Computed values

- trigonal CuLuS2 (11-20) in P3m1, 7.6 Å thick: HSEsol conduction band minimum below the vacuum level 2.7 eV
- wurtzite aluminium phosphide (11-20), 3.9 Å thick: DFT (LDA) conduction band minimum below the vacuum level 4.0 eV
- cubic rubidium hexafluoronickelate(IV) in Fm-3m, (110) face, 11.9 Å thick: DFT-PBEsol conduction band minimum below the vacuum level 6.3 eV
- SnHf3Se2S6, neutral vacancy on the sulfur sublattice (V_S) (next to 2 Hf and 1 Sn) in a sheet, 36-site supercell: RPBE (remark: doubtful) conduction band minimum below the vacuum level 5.2 eV